First-principles data

Crystal; Symmetry; Functional; Result; experiment
scheelite-type SrMoO4; I41/a; GGA-PBE; formation energy from the elements -2.6 eV atom⁻¹; formation enthalpy -370 kcal/mol, or -2.67 eV/atom (298 K)
Ti2CrN3; #71; SCAN; "density of states within about 0.4 eV of the Fermi energy 0.358 states/eV per atom; spin polarisation of the electronic states near the Fermi level -17.23 %; maximum local spin moment 2.420 Bohr magnetons"; -